First-principles data

## purple plague (AuAl2) in Fm-3m, Mo substituting for Au, 25% Mo
DFT-PBEsol results
DOS near E_F (about ±0.4 eV): 0.446 states/eV per atom